DFT results

amorphous In-Ga oxide (In:Ga = 2:1), O atom (neighbours Ga at 1.88 Å (which has 5 O), In at 2.07 Å (5 O), In at 2.22 Å (6 O); 3.53 Å from the defect) at an O vacancy (charge +2; the missing O was bonded to 2 In and 1 Ga; nearest metals Ga at 2.6 Å, In at 2.6 Å, In at 2.8 Å, In at 3.2 Å and In at 3.4 Å) by r2SCAN with half a core hole (remark: such values missed their lab check; a learned potential made the glass; includes a lasting rearrangement of the glass) -> oxygen K-edge absorption threshold shift ΔE relative to the same atom in the absence of the defect -0.38 eV, O K-edge absorption centroid shift relative to the same atom without the defect -0.12 eV
amorphous In-Ga-Zn oxide (In:Ga:Zn = 2:1:3), O atom (neighbours Zn at 1.91 Å (which has 4 O), Zn at 1.93 Å (4 O), Zn at 1.96 Å (4 O); 3.11 Å from the defect) at an O vacancy (charge +2; the missing O was bonded to 2 In and 2 Zn; nearest metals Zn at 1.8 Å, In at 2.6 Å, Zn at 2.6 Å, In at 2.7 Å and In at 3.4 Å) by LAK with a full core hole on r2SCAN geometries (remark: such values missed their lab check; a learned potential made the glass; includes a lasting rearrangement of the glass) -> oxygen K-edge absorption threshold shift ΔE relative to the same atom in the absence of the defect -0.50 eV, O K-edge absorption centroid shift relative to the same atom without the defect -0.08 eV
amorphous Ga-Zn mixed oxide with a molar Ga-to-Zn ratio of 2:1, O atom (of a hydroxyl; neighbours Ga at 1.87 Å (which has 5 O), Ga at 1.98 Å (5 O); H at 0.980 Å; 0.98 Å from the defect) at interstitial H (charge +1; as a hydroxyl; nearest metals Ga at 2.4 Å, Zn at 2.5 Å, Ga at 2.6 Å, Ga at 3.0 Å and Ga at 3.1 Å) by r2SCAN with a full core hole (remark: such values missed their lab check; a learned potential made the glass) -> oxygen K-edge absorption threshold shift ΔE relative to the same atom in the absence of the defect 1.79 eV, O K-edge absorption centroid shift relative to the same atom without the defect 0.99 eV
amorphous InGaZnO_x (In/Ga/Zn molar ratio 3/2/1), O atom (neighbours Ga at 1.82 Å (which has 4 O), In at 2.11 Å (5 O), In at 2.12 Å (6 O); 2.75 Å from the defect) at an O vacancy (charge +2; the missing O was bonded to 1 In and 2 Ga; nearest metals In at 2.2 Å, Ga at 2.4 Å, Ga at 3.2 Å, In at 3.7 Å and Ga at 3.8 Å) by LAK with a full core hole on r2SCAN geometries (remark: such values missed their lab check; a learned potential made the glass) -> oxygen K-edge absorption threshold shift ΔE relative to the same atom in the absence of the defect 0.18 eV, O K-edge absorption centroid shift relative to the same atom without the defect -0.15 eV
underdense amorphous InGaZnO<sub>4</sub> of density 5.53 g/cm³, O atom (of a hydroxyl; neighbours In at 2.19 Å (which has 6 O), In at 2.20 Å (6 O), Zn at 2.27 Å (4 O); H at 0.981 Å; 0.98 Å from the defect) at interstitial H (charge +1; as a hydroxyl; nearest metals In at 2.6 Å, In at 2.6 Å, Zn at 2.8 Å, Ga at 3.0 Å and Ga at 3.0 Å) by r2SCAN with half a core hole (remark: such values missed their lab check; a learned potential made the glass) -> oxygen K-edge absorption threshold shift ΔE relative to the same atom in the absence of the defect 2.39 eV, O K-edge absorption centroid shift relative to the same atom without the defect 1.24 eV
non-crystalline Ga<sub>2</sub>O<sub>3</sub>, O atom (neighbours Ga at 1.86 Å (which has 4 O), Ga at 1.87 Å (4 O), Ga at 1.92 Å (4 O); 2.36 Å from the defect) at an O vacancy (charge 0; the missing O was bonded to 3 Ga; nearest metals Ga at 1.6 Å, Ga at 1.8 Å, Ga at 2.1 Å, Ga at 3.1 Å and Ga at 3.3 Å) by r2SCAN with half a core hole (remark: such values missed their lab check; a learned potential made the glass) -> oxygen K-edge absorption threshold shift ΔE relative to the same atom in the absence of the defect -0.46 eV, O K-edge absorption centroid shift relative to the same atom without the defect -0.21 eV
amorphous Ga-Zn mixed oxide with a molar Ga-to-Zn ratio of 1:1, O atom (neighbours Ga at 1.93 Å (which has 5 O), Ga at 1.95 Å (4 O), Zn at 2.01 Å (4 O), Zn at 2.22 Å (4 O); 2.64 Å from the defect) at an O vacancy (charge 0; the missing O was bonded to 1 Ga and 3 Zn; nearest metals Zn at 1.4 Å, Zn at 1.8 Å, Zn at 2.1 Å, Ga at 2.2 Å and Ga at 3.5 Å) by r2SCAN with a full core hole (remark: such values missed their lab check; a learned potential made the glass) -> oxygen K-edge absorption threshold shift ΔE relative to the same atom in the absence of the defect -0.19 eV, O K-edge absorption centroid shift relative to the same atom without the defect -0.04 eV
amorphous InGaZnO_x (In/Ga/Zn molar ratio 1/1/2), O atom (of those within 4 Å) whose 1s level changes most at an O vacancy (charge +2) by r2SCAN with a full core hole (remark: such values missed their lab check; a learned potential made the glass; some sites aren't minima in HSE06; most sites include a lasting rearrangement of the glass) -> O K-edge onset shift relative to the same atom without the defect, averaged over 35 sites -0.21 eV, change in onset energy of an atom's O K-edge absorption on introducing the defect, lowest of 35 sites -1.32 eV, change in onset energy of an atom's O K-edge absorption on introducing the defect, highest of 35 sites 0.91 eV, 1σ spread in the O K-edge onset shift across 35 sites 0.45 eV, O K-edge onset shift relative to the same atom without the defect, averaged over the 3 sites bonded to 1 Ga and 2 Zn -0.68 eV, O K-edge onset shift relative to the same atom without the defect, averaged over the 5 sites bonded to 1 Ga and 3 Zn 0.18 eV
amorphous Ga-Zn mixed oxide with a molar Ga-to-Zn ratio of 1:5, O atom (of a hydroxyl; neighbours Ga at 1.90 Å (which has 4 O), Zn at 2.08 Å (4 O), Zn at 2.26 Å (5 O); H at 1.012 Å; 1.01 Å from the defect) at interstitial H (charge +1; as a hydroxyl; nearest metals Ga at 2.4 Å, Zn at 2.4 Å, Zn at 2.5 Å, Ga at 2.6 Å and Zn at 2.7 Å) by r2SCAN with half a core hole (remark: such values missed their lab check; a learned potential made the glass) -> oxygen K-edge absorption threshold shift ΔE relative to the same atom in the absence of the defect 1.94 eV, O K-edge absorption centroid shift relative to the same atom without the defect 1.45 eV
amorphous In-Zn mixed oxide with a molar In-to-Zn ratio of 1:1, O atom (neighbours Zn at 1.91 Å (which has 4 O), Zn at 2.00 Å (4 O), Zn at 2.01 Å (4 O), In at 2.13 Å (4 O); 2.89 Å from the defect) at an O vacancy (charge 0; the missing O was bonded to 1 In and 2 Zn; nearest metals Zn at 1.4 Å, Zn at 1.7 Å, In at 1.9 Å, Zn at 3.4 Å and Zn at 3.5 Å) by r2SCAN with half a core hole (remark: such values missed their lab check; a learned potential made the glass) -> oxygen K-edge absorption threshold shift ΔE relative to the same atom in the absence of the defect -0.12 eV, O K-edge absorption centroid shift relative to the same atom without the defect -0.14 eV
amorphous In-Zn mixed oxide with a molar In-to-Zn ratio of 5:1, O atom (of a hydroxyl; neighbours In at 2.26 Å (which has 6 O), In at 2.32 Å (5 O), In at 2.41 Å (6 O); H at 0.990 Å; 0.99 Å from the defect) at interstitial H (charge +1; as a hydroxyl; nearest metals In at 2.6 Å, In at 2.7 Å, In at 2.9 Å, In at 3.0 Å and In at 3.2 Å) by r2SCAN with a full core hole (remark: such values missed their lab check; a learned potential made the glass) -> oxygen K-edge absorption threshold shift ΔE relative to the same atom in the absence of the defect 2.04 eV, O K-edge absorption centroid shift relative to the same atom without the defect 0.98 eV
amorphous In-Ga-Zn oxide (In:Ga:Zn = 1:4:1), O atom (of a hydroxyl; neighbours Zn at 1.91 Å (which has 4 O), In at 2.18 Å (6 O); H at 0.973 Å; 0.97 Å from the defect) at interstitial H (charge +1; as a hydroxyl; nearest metals Zn at 2.4 Å, Ga at 2.6 Å, In at 2.7 Å, Ga at 2.9 Å and Ga at 3.3 Å) by r2SCAN with half a core hole (remark: such values missed their lab check; a learned potential made the glass) -> oxygen K-edge absorption threshold shift ΔE relative to the same atom in the absence of the defect 1.45 eV, O K-edge absorption centroid shift relative to the same atom without the defect 1.03 eV
amorphous Ga-Zn mixed oxide with a molar Ga-to-Zn ratio of 1:2, O atom (neighbours Zn at 1.86 Å (which has 3 O), Ga at 1.87 Å (4 O), Ga at 1.97 Å (4 O); 2.21 Å from the defect) at an O vacancy (charge +2; the missing O was bonded to 1 Ga and 3 Zn; nearest metals Ga at 2.1 Å, Zn at 2.2 Å, Zn at 2.4 Å, Zn at 3.1 Å and Zn at 3.1 Å) by LAK with a full core hole on r2SCAN geometries (remark: such values missed their lab check; a learned potential made the glass) -> oxygen K-edge absorption threshold shift ΔE relative to the same atom in the absence of the defect -0.29 eV, O K-edge absorption centroid shift relative to the same atom without the defect -0.26 eV
amorphous InGaZnO_x (In/Ga/Zn molar ratio 1/3/2), O atom (neighbours Ga at 1.85 Å (which has 4 O), Zn at 2.07 Å (5 O), In at 2.09 Å (5 O); 2.43 Å from the defect) at an O vacancy (charge +2; the missing O was bonded to 1 In and 2 Ga; nearest metals Ga at 2.4 Å, In at 2.5 Å, Ga at 2.5 Å, Zn at 2.9 Å and Zn at 3.3 Å) by LAK with a full core hole on r2SCAN geometries (remark: such values missed their lab check; a learned potential made the glass) -> oxygen K-edge absorption threshold shift ΔE relative to the same atom in the absence of the defect -0.98 eV, O K-edge absorption centroid shift relative to the same atom without the defect -0.04 eV
amorphous InGaZnO_x (In/Ga/Zn molar ratio 5/1/3), O atom (neighbours In at 2.05 Å (which has 5 O), Zn at 2.05 Å (4 O), Zn at 2.06 Å (4 O), In at 2.16 Å (5 O); 2.5 Å from the defect) at an O vacancy (charge +2; the missing O was bonded to 2 In and 2 Zn; nearest metals In at 2.3 Å, In at 2.5 Å, Zn at 2.5 Å, Zn at 2.7 Å and Zn at 2.8 Å) by r2SCAN with a full core hole (remark: such values missed their lab check; a learned potential made the glass; includes a lasting rearrangement of the glass) -> oxygen K-edge absorption threshold shift ΔE relative to the same atom in the absence of the defect 0.42 eV, O K-edge absorption centroid shift relative to the same atom without the defect -0.25 eV
amorphous In-Ga oxide (In:Ga = 1:2), O atom (neighbours Ga at 1.83 Å (which has 4 O), Ga at 1.85 Å (4 O), In at 2.09 Å (6 O); 3.5 Å from the defect) at an O vacancy (charge +2; the missing O was bonded to 1 In and 2 Ga; nearest metals In at 2.4 Å, Ga at 2.5 Å, Ga at 2.6 Å, Ga at 2.8 Å and Ga at 3.2 Å) by r2SCAN with half a core hole (remark: such values missed their lab check; a learned potential made the glass; includes a lasting rearrangement of the glass) -> oxygen K-edge absorption threshold shift ΔE relative to the same atom in the absence of the defect -0.59 eV, O K-edge absorption centroid shift relative to the same atom without the defect 0.05 eV
amorphous In-Ga oxide (In:Ga = 3:1), O atom (neighbours Ga at 1.86 Å (which has 4 O), In at 2.05 Å (4 O), In at 2.37 Å (6 O); 2.42 Å from the defect) at an O vacancy (charge 0; the missing O was bonded to 2 In and 1 Ga; nearest metals In at 1.6 Å, Ga at 1.6 Å, In at 2.3 Å, In at 3.2 Å and Ga at 3.5 Å) by r2SCAN with half a core hole (remark: such values missed their lab check; a learned potential made the glass) -> oxygen K-edge absorption threshold shift ΔE relative to the same atom in the absence of the defect -0.62 eV, O K-edge absorption centroid shift relative to the same atom without the defect -0.15 eV
amorphous InGaZnO_x (In/Ga/Zn molar ratio 4/1/1), O atom (neighbours Ga at 1.85 Å (which has 4 O), In at 2.06 Å (5 O), In at 2.14 Å (5 O); 2.33 Å from the defect) at an O vacancy (charge +2; the missing O was bonded to 2 In and 1 Ga; nearest metals In at 2.5 Å, Ga at 2.6 Å, In at 2.6 Å, In at 3.2 Å and In at 3.5 Å) by r2SCAN with half a core hole (remark: such values missed their lab check; a learned potential made the glass) -> oxygen K-edge absorption threshold shift ΔE relative to the same atom in the absence of the defect 0.08 eV, O K-edge absorption centroid shift relative to the same atom without the defect -0.35 eV
amorphous In-Zn oxide (In:Zn = 1:2), O atom (neighbours Zn at 1.89 Å (which has 3 O), Zn at 2.07 Å (4 O), In at 2.29 Å (6 O), In at 2.32 Å (5 O); 2.3 Å from the defect) at an O vacancy (charge 0; the missing O was bonded to 5 Zn; nearest metals Zn at 1.7 Å, Zn at 1.8 Å, Zn at 2.0 Å, Zn at 2.1 Å and Zn at 2.5 Å) by r2SCAN with a full core hole (remark: such values missed their lab check; a learned potential made the glass; it may ionize in a larger cell) -> oxygen K-edge absorption threshold shift ΔE relative to the same atom in the absence of the defect -0.13 eV, O K-edge absorption centroid shift relative to the same atom without the defect 0.02 eV